Q: What does PBEsol give for a neutral Ag-on-Sn antisite in Li2AgSn [Fm-3m] (32-atom cell)?
A: The density of states within about 0.4 eV of the Fermi level is 0.296 states/eV per atom.

Task: estimate the r²SCAN result for the (1 1 0) facet of B2 MgLa (11.2 Å thick) (remark: doubtful: it includes the strain energy of another functional's geometry).
Answer: surface energy 0.84 J/m²

Q: What does PBEsol+D3(BJ) give for a free-standing 2D crystal of Cu₂Sb₂Se₅ [#164] (2 ML)?
A: The work function is 4.73 eV.

Q: What does PBEsol give for a Hg_In center in Ag₆InSn [#123] (on 1 of 4 sublattice sites)?
A: The density of states within about 0.4 eV of the Fermi level is 0.297 states/eV per atom.

Q: What does PBEsol give for the (1 0 0) facet of TaNbN₂ [#44] (7.2 Å thick)?
A: The work function is 4.81 eV.

Q: What does B3LYP+D4 give for a Cs_Rb center in RbCOF₃ (rubidium trifluoromethoxide) [#14] (on 1 of 8 sublattice sites)?
A: The computed widest gap near the Fermi level is 8.437 eV and the computed gap between filled and empty levels is 8.437 eV.

Q: What does LAK give for ReWS₃Se [#156]?
A: The spin polarisation near the Fermi level is 84.83 % and the largest spin moment on one atom is 1.084 μB.

Q: What does PBE give for the (11-20) surface of Hg2PBr [R3m] (6.5 Å film)?
A: The mean distance to the nearest neighbour is 2.476 Å, the distance between the film's outermost nuclei is 4.965 Å and the shortest distance between two atoms is 2.403 Å.